Calculated properties

(110)-oriented HfIrCoIn surface in F4̄3m, No. 216, film thickness 9.0 Å / DFT-HSE06 / computed energy band gap: 0.00 eV